First-principles data

Heusler HfPd₂Al / TPSS (remark: doubtful: it includes the strain energy of another functional's geometry) / formation energy: -0.8 eV/atom
TaRhCo2 (space group P4/mmm) / PBEsol / formation energy: -0.4 eV/atom
RuRhAl₂ (space group P4/mmm), (1+1) SL / revPBE / formation energy: -0.9 eV/atom
CaCrSe₄ (space group I4₁/amd) / PBEsol / formation energy: -0.6 eV/atom
Ba4S3O (space group Pm-3m) / LDA / formation energy: -2.2 eV/atom
ZrPtGe (space group F-43m) / LDA / formation energy: -1.1 eV/atom
CrC₂ (space group P6₂22) / PBEsol / formation energy: 1.1 eV/atom
Nb₂ZrCN₂ (space group P3m1) / PET-OMat-S (machine-learned potential) / formation energy: -1.0 eV/atom
V₃NbN₄ (space group Pm3̄m) / PET-OMat-S (machine-learned potential) / formation energy: -1.0 eV/atom
Hg₄Te₃Se (space group P4̄3m) / PBEsol / formation energy: -0.2 eV/atom
Zr₂CN (space group R3m) / PBE / formation energy: -0.9 eV/atom
SiC (space group Imm2) / r2SCAN / formation energy: 0.2 eV/atom [observed: SiC (phase not stated): formation enthalpy = -65.3 kJ/mol (298 K, marked uncertain)]